Simulation summary

PBE0-D3(BJ)//ωB97X-D3(BJ) run on gaseous SO(OH), name: hydroxooxosulfur (remark: not checked against measurements) finished: vertical ionization energy = 9.30 eV, adiabatic IE = 8.93 eV, vertical EA = 0.45 eV, adiabatic electron affinity = 0.90 eV, E(neutral) − E(anion) at the anion's equilibrium geometry = 1.18 eV
rev-vdW-DF2//r2SCAN+rVV10 run on bare (0001) face of ruthenium, reaction HfCp(NMe2)3 → C11H22HfN3* + H* (by C-H scission; HfCp(NMe2)3 = (cyclopentadienyl)tris(dimethylamido)hafnium) at a full inhibitor layer of benzenethiol (bound by PhSH → C6H5* + S* + ½ H2; 1.9 per nm²), A = 1.57 nm² per cell (remark: not checked against measurements; the inhibitors move aside, over an unknown barrier) finished: ΔE‡ relative to the separated reactants = 1.32 eV, activation barrier from the adsorbed state = 2.13 eV, change in transition-state energy due to the inhibitor (inhibited − uninhibited, most favorable site on each) = 3.66 eV
DFT-r2SCAN run on a Ge dangling bond (backed by two O and one Ge) near the interface of GeO2 on Ge(001) (model 2), 1.1 Å into the amorphous GeO2 from interface 1, total charge 0, reaction: Ge• + H2O → Ge-OH + H (remark: one path at one site in one model; the released atom ends up bonded, not free; an end point may not be fully relaxed; more than one step, with one saddle converged; the path dips below its start; not checked against measurements) finished: forward reaction barrier = 1.40 eV
HSE06 + Boltzmann transport with a constant relaxation time run on NiPdSi (space group P-62m, No. 189), geometry optimized at the r²SCAN level (remark: the same calculation in r2SCAN missed its lab check on Hall coefficients for a constant mean free path; the mean Hall coefficient's sign depends on the scattering that is assumed) finished: ordinary low-field Hall coefficient R_H for B ∥ a at 295 K (negative for electrons) = 2.33 ×10⁻¹⁰ m³/C, ordinary part of the weak-field Hall coefficient at 295 K for H//c (R_H < 0 if electron-like) = -10.2 ×10⁻¹⁰ m³/C, directionally averaged low-field Hall coefficient R_0 at T = 295 K = -1.86 ×10⁻¹⁰ m³/C
HSE06 ΔSCF on r2SCAN geometries run on amorphous mixed oxide of indium, gallium and zinc in the atomic proportions 1:4:1, O atom (neighbours Ga at 1.82 Å (which has 5 O), Ga at 2.05 Å (4 O), In at 2.21 Å (4 O); 2.05 Å from the defect) at an O vacancy holding one H (charge -1; as H on metal; the missing O was bonded to 3 Ga; nearest metals Ga at 1.8 Å, Ga at 2.0 Å, Ga at 2.3 Å, In at 2.8 Å and Ga at 2.9 Å) (remark: not checked against measurements; a learned potential made the glass; metals trap two of the electrons, and in HSE06 such forms are almost never as stable as charge +1; includes a lasting rearrangement of the glass; without the cell's charged background, about 0.2 eV higher per unit of positive charge) finished: E_B(O 1s) − ⟨E_B(O 1s, defect-free film)⟩ = -0.17 eV
DFT-r2SCAN run on wurtzite AlN (space group P63mc), Os on Al's site, in its lowest form at each charge (remark: not checked against measurements) finished: trace of the relaxation volume tensor for q = -1, E_F at the VBM = 6.3 Å^3, V_rel (q = -1, E_F = CBM) = -0.5 Å^3, dΔE_f/dε for (001) in-plane biaxial strain (positive in tension), q = -1, ε_F = 0 at the VBM = -351 meV/%, strain sensitivity of the charged-state formation energy at the VBM, q = -1, uniaxial tensile stress along [100], signed per unit tensile strain = -125 meV/%
LAK on r2SCAN geometries run on R3m-structured InGaZnO4 with 7.7×10²⁰ Hf atoms per cubic centimeter in place of 6.25% of its Zn atoms, layered Ga/Zn ordering, periodically repeated neutral impurities, r2SCAN lattice of the pure host crystal, spin-orbit coupling not included (remark: not checked against measurements) finished: center of gravity of the hafnium d level in the conduction band referenced to the valence band maximum = 5.49 eV, conduction-band Hf d-level bottom (VBM set to zero) = 5.37 eV, Hf d-level top in the CB (relative to VBM) = 5.73 eV, filling fraction of the Hf d band within the conduction band = 0.0 %, percentage hafnium character of the resonant Hf d level in the conduction band = 41 %
optB88-vdW//r2SCAN+rVV10 run on bare Cu(111), AlCl3 adsorbed on a full inhibitor layer of butanethiol (bound by BuSH → C4H9S* + ½ H2; 6.1 per nm²), 1.48 nm² cell (remark: not checked against measurements) finished: non-dissociative adsorption energy (negative if bound) = -0.52 eV
PBE0-D3(BJ)/SMD//B3LYP-D4 run on aqueous Si–O hydrolysis (cluster: Si(OH)2F-OSiH3, model for: SiO2, reagent: H2O, assisting species: HF), associative pathway, 3 additional explicit waters, etchant concentration 1 mol/L (remark: this method missed its lab check; the change with temperature is unreliable) finished: log10 of the Eyring rate constant per bond (s⁻¹) at 80 °C and 1 M etchant = 1.2
r2SCAN-D4/SMD//B3LYP-D4 with 12 explicit outer waters run on [ZnF(H2O)5]⁺ = [ZnF(OH)(H2O)3] + H2O + H⁺ (aqueous) (remark: the same calculation in ωB97M-V/SMD missed its lab check; the method's mean absolute error on like measurements is 2.6 log units) finished: acid dissociation exponent at 25 °C = 7.3
r2SCAN-D4//ωB97X-D3(BJ) run on gas-phase dissociative ionization e⁻ + Si(tBu)F3 → Si(tBu)F2 + F⁺ + 2 e⁻ (remark: not checked against measurements) finished: thermochemical threshold E_th(0 K) = 24.37 eV
RPA+rSE@PBEsol//r2SCAN+rVV10 run on ZrCl4 adsorbed on hydroxylated anatase TiO2(001), with 4.7 terminal OH per nm², coverage 0.78 per nm², intact (remark: not checked against measurements; the real surface's reconstruction is left out) finished: adsorption energy E_ads (negative = exothermic) = -2.94 eV